Calculated properties

Task: estimate the HSE result for the (110) surface of Rh5Cu (space group P4/mmm) (3.8 Å film).
Answer: density of states within about 0.2 eV of the Fermi energy 1.355 states/eV per atom

Q: What does LDA give for Ag$_2$GeTe$_3$ (space group Imm2, No. 44)?
A: The density of states within about 0.2 eV of the Fermi energy is 0.213 states/eV per atom.

Task: estimate the r2SCAN+D3(BJ)+SOC result for a Bi$_2$HfP$_2$Ti$_3$(11$\bar{2}$0) slab (space group P3m1, No. 156) (5.5-Å-thick slab) (remark: doubtful).
Answer: density of states within about 0.2 eV of the Fermi energy 0.355 states/eV per atom

Q: What does HSE give for a CuSc$_3$(010) slab (space group Immm, No. 71) (4.8-Å-thick slab)?
A: The density of states within about 0.2 eV of the Fermi energy is 1.385 states/eV per atom.

Q: What does HSE give for a (100)-oriented film of Co$_5$Ta$_4$ (parent-cubic {110} orientation, thickness of about 12 Å, with replacement of the outermost cobalt by nickel)?
A: The density of states within about 0.2 eV of the Fermi energy is 0.697 states/eV per atom.

Task: estimate the LDA result for a KNi$_2$P$_2$Sb$_2$(100) slab (space group Immm, No. 71) (9.4-Å-thick slab).
Answer: density of states within about 0.2 eV of the Fermi energy 0.486 states/eV per atom

Q: What does r²SCAN give for a C$_2$Sc$_4$SeSn(11$\bar{2}$0) slab (space group P$\bar{6}$m2, No. 187) (3.4-Å-thick slab) (remark: doubtful)?
A: The density of states within about 0.2 eV of the Fermi energy is 0.047 states/eV per atom.

Task: estimate the GAM result for AlGa$_2$Ni (space group Cmcm, No. 63).
Answer: density of states within about 0.2 eV of the Fermi energy 0.264 states/eV per atom

Q: What does GGA-PBEsol give for the (110) surface of Sc4AuSe3 (space group P2/c) (9.8 Å film)?
A: The density of states within about 0.2 eV of the Fermi energy is 0.792 states/eV per atom.

Q: What does v2-sregTM give for a CoRhSi$_2$Sr(100) slab (space group I$\bar{4}$m2, No. 119) (8.0-Å-thick slab)?
A: The density of states within about 0.2 eV of the Fermi energy is 0.530 states/eV per atom.

Task: estimate the r²SCAN result for a (110)-oriented film of Cr$_3$V$_5$ (thickness ≈ 8 Å).
Answer: density of states within about 0.2 eV of the Fermi energy 1.028 states/eV per atom

Task: estimate the GGA-PBEsol result for Co$_2$Fe$_3$NiPt$_4$ (space group Pmm2, No. 25).
Answer: density of states within about 0.2 eV of the Fermi energy 0.893 states/eV per atom, spin polarisation in the vicinity of the Fermi level -53.03 %, isotropic shear modulus μ (Hill approximation) 108.7 GPa, Young's modulus E in the Hill approximation 282.3 GPa, maximum atom-resolved spin moment 2.905 μB and ν$_H$ 0.299

Task: estimate the HSE result for a RhS$_2$Te(11$\bar{2}$0) slab (space group R$\bar{3}$m, No. 166) (7.1-Å-thick slab).
Answer: density of states within about 0.2 eV of the Fermi energy 0.214 states/eV per atom

Q: What does GGA-PBEsol give for the (100) surface of Hf2MoZn2 (space group Cmmm) (5.4 Å film)?
A: The density of states within about 0.2 eV of the Fermi energy is 1.014 states/eV per atom.

Q: What does GGA-PBEsol give for an Al$_3$FeTi$_2$(10$\bar{1}$0) slab (space group P6$_3$/mmc, No. 194) (13.1-Å-thick slab)?
A: The density of states within about 0.2 eV of the Fermi energy is 1.078 states/eV per atom, the spin polarisation in the vicinity of the Fermi level is 4.97 % and the maximum atom-resolved spin moment is 0.327 μB.

Q: What does vdW-DF3-opt2 give for a Nb$_2$Ni$_3$Si(10$\bar{1}$0) slab (space group P6$_3$/mmc, No. 194) (12.5-Å-thick slab)?
A: The density of states within about 0.2 eV of the Fermi energy is 1.393 states/eV per atom.

Task: estimate the GGA-PBEsol result for the (110) surface of Ti4TaFe5 (space group P4/mmm) (6.2 Å film).
Answer: density of states within about 0.2 eV of the Fermi energy 0.997 states/eV per atom, spin polarisation in the vicinity of the Fermi level -31.90 % and maximum atom-resolved spin moment 1.019 μB

Q: What does r²SCAN give for a Mo$_4$V(0001) slab (space group R$\bar{3}$m, No. 166) (17.9-Å-thick slab)?
A: The density of states within about 0.2 eV of the Fermi energy is 0.696 states/eV per atom.

Q: What does r2SCAN+SOC give for AgAu$_2$BaGa (space group I$\bar{4}$m2, No. 119)?
A: The density of states within about 0.2 eV of the Fermi energy is 0.396 states/eV per atom.

Q: What does HSE12s give for a Re$_4$Si$_2$Y(001) slab (space group P4$_2$/mnm, No. 136) (4.1-Å-thick slab)?
A: The density of states within about 0.2 eV of the Fermi energy is 0.601 states/eV per atom.

Task: estimate the r²SCAN result for a CeSbTe(100) slab (space group P4/nmm, No. 129) (8.6-Å-thick slab) (remark: doubtful: the cell isn't fully relaxed).
Answer: density of states within about 0.2 eV of the Fermi energy 0.997 states/eV per atom, spin polarisation in the vicinity of the Fermi level 95.82 % and maximum atom-resolved spin moment 0.997 μB

Q: What does GGA-PBEsol give for LaCo2SiP (space group I4mm)?
A: The density of states within about 0.2 eV of the Fermi energy is 0.684 states/eV per atom, the spin polarisation in the vicinity of the Fermi level is 28.15 %, the isotropic shear modulus μ (Hill approximation) is 76.90 GPa, the Young's modulus E in the Hill approximation is 192.3 GPa, the elastic constant C$_{11}$ is 250.7 GPa and the elastic constant C$_{12}$ is 64.52 GPa.

Task: estimate the GGA-PBEsol result for a (001)-oriented film of La$_5$RuTe$_4$ (thickness ≈ 10 Å, indices referred to the ordered cell).
Answer: density of states within about 0.2 eV of the Fermi energy 0.909 states/eV per atom

Task: estimate the HSE result for a PtRh(10$\bar{1}$1) slab (space group R$\bar{3}$m, No. 166) (4.7-Å-thick slab).
Answer: density of states within about 0.2 eV of the Fermi energy 0.872 states/eV per atom